Calculations on Rb₃CuAu₂Cl₉ (space group #164) with r²SCAN+rVV10 yield a theoretical band gap of 0.0 eV.
With r2SCAN, we obtain for MnPt₅ (space group #12) a mean Bader basin volume (Mn) of 9.9 Å³ and a mean Bader basin volume (Pt) of 16.2 Å³.
Calculations on Gd₂Re₂Si₂B (space group #12) with r2SCAN yield a resistivity times mean free path along worst axis of 30.5 ×10⁻¹⁶ Ω m² and a spin polarisation of current of 28 %.
With r2SCAN, we obtain for MnAu₄Ga (space group #2) an electrons per atom (filled shells, Ga 4p) of 2.5 and a band centre from the Fermi level (filled shells, Ga 4p) of -4.35 eV.
With r2SCAN, we obtain for RhSn (space group P6/mmm) a field gradient Vzz (Rh) of -6.70 ×10²¹ V/m² and a field gradient's asymmetry (Rh) of 0.93.
Calculations on Y₅RuPd₄ (space group #123) with r2SCAN yield a width of hyperbolic range of 0.00 eV and a mean interband ε2 from 800 to 2500 nm of 26.
With r2SCAN, we obtain for AgCr₄SnSe₈ (space group #216) a bulk modulus of 67 GPa.
With r2SCAN, we obtain for Mg12PtIn3 (space group P4/mmm) an interband ε2 (3 eV) of 7.0 and an interband ε2 (5 eV) of 1.6.
Calculations on VW2Cr3 (space group P4/mmm) with r2SCAN yield a shear modulus of 115 GPa, a Young's modulus of 297 GPa, a Poisson ratio of 0.28, a density of 11.9 g/cm³, a hydrostatic bulk modulus of 229 GPa and a universal anisotropy index of 0.49.
Calculations on TiNiGa (space group #194) with r2SCAN yield a quadrupole coupling size (Ni) of 14.5 MHz, a highest NQR line (Ni) of 7.23 MHz, a field gradient Vzz (Ga) of 9.94 ×10²¹ V/m², a field gradient's asymmetry (Ga) of 0.00, a quadrupole coupling size (Ga) of 41.1 MHz and a highest NQR line (Ga) of 20.6 MHz.
With r2SCAN, we obtain for La₃Cu₄Ga₂ (space group #12) an electrons per atom (filled shells, La 5d) of 2.3, a band centre from the Fermi level (filled shells, La 5d) of -1.90 eV, an electrons per atom (filled shells, La 4f) of 0.2, a band centre from the Fermi level (filled shells, La 4f) of -1.63 eV, an electrons per atom (filled shells, Cu 3d) of 9.7 and a band centre from the Fermi level (filled shells, Cu 3d) of -3.32 eV.
Calculations on C30H22N2 (space group P-1) with r²SCAN with spin–orbit coupling yield a valence spin splitting of 0.00 meV, a valence spin splitting coefficient α of 0.00 eV Å, a conduction spin splitting of 0.00 meV and a conduction spin splitting coefficient α of 0.00 eV Å.
With HSE06, we obtain for CeFeCl₆ (space group #12) a sizes of the largest moments within atomic spheres (Fe) of 3.64 μB.
Calculations on Tl₃AgF₆ (space group #12) with r2SCAN yield a hole mass (at 4° from the normal to the bc plane) of 1.6 m_e, a hole mass (at 4° from c) of 3.6 m_e and a hole mass (along b) of 4.0 m_e.
With r²SCAN+rVV10, we obtain for C₄H₆CdClN₂O₄P (space group #2) an electron mass (at 9° from [1−10]) of 5.5 m_e and an electron mass (at 18° from [111]) of 35 m_e.
With r2SCAN, we obtain for LiMgPdSn-type MnCoNiAl an electrons per atom (filled shells, Mn 3d) of 5.7, a band centre from the Fermi level (filled shells, Mn 3d) of -2.51 eV, an electrons per atom (filled shells, Co 3d) of 7.9, a band centre from the Fermi level (filled shells, Co 3d) of -2.03 eV, an electrons per atom (filled shells, Ni 3d) of 8.8 and a band centre from the Fermi level (filled shells, Ni 3d) of -2.49 eV.